Calculated properties

[SOGGA] Zn3Cu2Ni3 (#71), +3% equibiaxial strain in (001), other strain components zero: electronic DOS in a window of about ±0.2 eV centered on the Fermi energy = 0.421 states/eV per atom
[LDA] beta-tin, +6.75% shear, axes [110] and [001]: electronic DOS in a window of about ±0.2 eV centered on the Fermi energy = 0.508 states/eV per atom, average electron speed at the Fermi level = 12.09 10⁵ m/s, E(ε) − E(0) = 8.566 meV/atom, σ_shear = 1.486 GPa
[vdW-DF] B11 AuTi, uniaxial strain ε = -1.6% along [001]: electronic DOS in a window of about ±0.2 eV centered on the Fermi energy = 0.553 states/eV per atom, average electron speed at the Fermi level = 3.853 10⁵ m/s
[LDA] Ni6FeGe (#123), uniaxial strain ε = +1.6% along [001]: electronic DOS in a window of about ±0.2 eV centered on the Fermi energy = 0.799 states/eV per atom, spin polarisation of the electronic states near the Fermi level = -33.56 %, maximum atom-resolved spin moment = 2.769 μ_B
[rev-vdW-DF2] Pt2Mo (#71), at a pressure of 8 GPa: electronic DOS in a window of about ±0.2 eV centered on the Fermi energy = 0.592 states/eV per atom, average electron speed at the Fermi level = 5.516 10⁵ m/s
[PBEsol] CrNb6 (#12), +3% equibiaxial strain in (010), other strain components zero: electronic DOS in a window of about ±0.2 eV centered on the Fermi energy = 1.350 states/eV per atom, E(ε) − E(0) = 34.88 meV/atom, avg. in-plane stress (+ = tension) = 10.86 GPa
[PBEsol] Mo7Ti (#123): electronic DOS in a window of about ±0.2 eV centered on the Fermi energy = 0.508 states/eV per atom
[revTPSS] Na6CdSn2 (C2/m), at 6 GPa: electronic DOS in a window of about ±0.2 eV centered on the Fermi energy = 0.169 states/eV per atom